{"formula": "Al5NP2As2", "sg": "R3m", "xc": "GFN1-xTB (tight binding)", "volume per atom [Å3/atom]": 19.7}
{"formula": "Pb2InSbO6", "sg": "P4/mmm", "xc": "DFT-PBEsol", "E_f [eV per atom]": -1.26}
{"formula": "BAlSb2", "sg": "P-4m2", "xc": "MACE-MPA-0 (machine-learned potential)", "remark": "without LO-TO splitting", "maximum zone-center phonon frequency (no LO-TO splitting) [cm-1]": 408}
{"formula": "Co3Sb4O6F6", "sg": "I-43m", "xc": "PBE+U", "E_f [eV per atom]": -2.03}
{"formula": "In4AlGaSb6", "sg": "P3m1", "case": "-2.4% isotropic strain within the (0001) plane", "xc": "DFT-PBE", "mean in-plane stress σ∥ (positive = tensile) [GPa]": -2.213}
{"formula": "Pb2NCl", "sg": "R-3m", "case": "at 1 GPa", "xc": "SevenNet-0 (machine-learned potential)", "volume per atom [Å3/atom]": 22.9}
{"formula": "Au3In", "sg": "Pm-3m", "xc": "DFT-r2SCAN", "remark": "doubtful: it includes the strain energy of another functional's geometry", "relative energy E_rel (reference: P-3m1 structure) [meV atom⁻¹]": -92.75}
{"formula": "IrCo2NiAl4", "sg": "P4/mmm", "xc": "DFT (LDA)", "average DOS within approximately ±0.2 eV of the Fermi level [states/eV per atom]": 0.575, "spin polarization around the Fermi energy [%]": 4.92, "largest on-site spin moment [μB]": 0.104}